Calculated properties

Rb2NaPO4 [P213] / DFT (r2SCAN) / magnetic moment per atom 0.00 μB per atom